formula  symmetry  system  functional  remark  result
orthorhombic GaIn$_{4}$AsSb$_{4}$  Imm2  -  r2SCAN  -  longest distance from In to its first shell of neighbours 2.820 Å
orthorhombic Ga$_{2}$InN$_{3}$  Imm2  (100) biaxial strain, ε = -1%  PBEsol  -  longest distance from In to its first shell of neighbours 2.141 Å; strain normal to the (100) plane 0.671 %
monoclinic SnIn$_{4}$  C2/m  (001) biaxial strain, ε = +1.5%  r2SCAN  doubtful  longest distance from In to its first shell of neighbours 3.751 Å
monoclinic InSbS$_{3}$  C2/m  (100) biaxial strain, ε = -1%  r²SCAN+D3(BJ)  -  longest distance from In to its first shell of neighbours 2.646 Å; strain normal to the (100) plane 0.784 %
orthorhombic InTi$_{2}$  Cmcm  (001) biaxial strain, ε = -0.75%  r2SCAN  -  longest distance from In to its first shell of neighbours 3.110 Å; strain normal to the (001) plane 0.399 %
In5P3AsSb  Cm  +0.75% biaxial strain in the (001) plane  r2SCAN  -  longest distance from In to its first shell of neighbours 2.810 Å; strain normal to the (001) plane -0.673 %
orthorhombic AlIn$_{3}$P$_{3}$Sb  Pmm2  (100) biaxial strain, ε = +2%  HSE06  -  longest distance from In to its first shell of neighbours 2.811 Å; strain normal to the (100) plane -1.198 %
monoclinic BiNiIn$_{2}$AgSb  C2  P = 4 GPa  r2SCAN  -  longest distance from In to its first shell of neighbours 3.733 Å; change in volume -4.886 %
orthorhombic In$_{6}$PSb$_{5}$  C222  P = 1.5 GPa  r2SCAN  -  longest distance from In to its first shell of neighbours 2.819 Å; change in volume -2.938 %
orthorhombic InB$_{3}$Sb$_{2}$As$_{2}$  Amm2  (001) biaxial strain, ε = -3%  r2SCAN  -  longest distance from In to its first shell of neighbours 2.642 Å; strain normal to the (001) plane 2.065 %
orthorhombic Al$_{3}$InP$_{3}$As  Pmm2  (001) biaxial strain, ε = -0.75%  r2SCAN  -  longest distance from In to its first shell of neighbours 2.527 Å; strain normal to the (001) plane 0.751 %
orthorhombic GaIn$_{3}$SbAs$_{3}$  Amm2  -  r2SCAN  -  longest distance from In to its first shell of neighbours 2.802 Å
orthorhombic AlInPAs  Pmm2  (010) biaxial strain, ε = -2.4%  r2SCAN  -  longest distance from In to its first shell of neighbours 2.576 Å; strain normal to the (010) plane 1.691 %
monoclinic InAuPd$_{4}$  C2/m  P = 9 GPa  r2SCAN  -  longest distance from In to its first shell of neighbours 2.830 Å; change in volume -4.735 %
orthorhombic In$_{2}$La$_{3}$  Immm  (010) biaxial strain, ε = -1.2%  r2SCAN  -  longest distance from In to its first shell of neighbours 3.476 Å; strain normal to the (010) plane 0.890 %
monoclinic InK$_{4}$I$_{3}$Br$_{2}$  C2/m  [010] axis strained uniaxially by +1%  r2SCAN  -  longest distance from In to its first shell of neighbours 3.486 Å; mean transverse strain -0.106 %
Rb2KInBr4  P2/m  -1% uniaxial strain along [001]  r2SCAN  -  longest distance from In to its first shell of neighbours 3.351 Å; mean transverse strain 0.377 %